First-principles data

[DFT (PBEsol)] bcc Mo(110) / Ir2Si-terminated MnP-type IrSi(101) junction, listed from the bottom up, matched at 15:4 surface cells, strained by up to 2.7%, close-packed rows parallel (remark: the same calculation in r2SCAN missed its lab check; an idealized interface; a lower structure may exist): work of adhesion (between the lower Mo and the upper IrSi) = 4.38 J/m²
[PBEsol with a finer k-mesh on r2SCAN+rVV10 geometries] shorted MIM capacitor with a wurtzite AlN(0001) layer and SrRuO3(001) electrodes (RuO2 termination), 8 cation planes thick, cubic perovskite SrRuO3 strained to fit the film, single domain (remark: the same calculation in HSE06 missed its lab check; an electrode reconstructed; an interface reacted; sensitive to spin): electron barrier (interface that the polarization points away from) = 2.66 eV, electron barrier (interface that the polarization points toward) = 1.90 eV, hole barrier (interface that the polarization points away from) = 1.54 eV, hole barrier (interface that the polarization points toward) = 2.30 eV
[HSE06 on r2SCAN+rVV10 geometries] α-In2Se3-type In2S3 monolayer, at -4% biaxial strain, relaxed from a polar start, fourfold metal below and sixfold above (remark: not checked against measurements; another form is lower than the polar one): theoretical band gap = 2.08 eV
[rev-vdW-DF2] CF2 adsorbed on bare CoSi2(111), ending in a Si-Co-Si trilayer, coverage 0.91 per nm², intact (remark: at best metastable, as a reacted form is lower in r2SCAN+rVV10): shortest bond from adsorbate C to surface Co = 1.98 Å
[transition-state theory on ωB97M-V] gas-phase reaction PH2Cl → PH + HCl (remark: not checked against measurements; the products need a change of spin): log10 of the high-pressure rate constant in s⁻¹ (200 °C) = -17.7, log10 of the high-pressure rate constant in s⁻¹ (300 °C) = -12.1, log10 of the high-pressure rate constant in s⁻¹ (400 °C) = -8.1
[HSE06-D3(BJ)//r2SCAN+rVV10] HfF4(100), reaction Hf* + 4 F* + Sn(acac)2(g) → Hf vacancy + HfF3(acac)(g) + SnF(acac)(g) at a top Hf atom (originally bonded to 6 F), 1.52 nm² cell (remark: r2SCAN+rVV10 missed its lab check on which materials etch): overall reaction energy per atom removed = 2.70 eV
[DFT (r2SCAN)] indium zinc oxide (amorphous, 1 In per 1 Zn), O atom (bonded to 3 In and 2 Zn; to 2 In and 2 Zn without the defect; 3.73 Å from the defect) at an O vacancy (charge 0; the missing O was bonded to 4 In; nearest metals In at 1.9 Å, In at 2.1 Å, In at 2.2 Å, In at 2.4 Å and Zn at 3.5 Å) (remark: such values missed their lab check; a learned potential made the glass; it may ionize in a larger cell): quadrupole coupling C_Q of ¹⁷O = -2.22 MHz, field-gradient asymmetry η = 0.78
[r2SCAN + transition-state theory] H interstitial in amorphous In-Zn-O (In:Zn = 1:5), 150-atom sample no. 6 (remark: a learned potential made the glass; not checked against measurements): ratio of the proton's diffusivity to the deuteron's (at 100 °C) = 1.5, ratio of the proton's diffusivity to the deuteron's (at 200 °C) = 1.4, ratio of the proton's diffusivity to the deuteron's (at 300 °C) = 1.4, ratio of the proton's diffusivity to the deuteron's (at 400 °C) = 1.4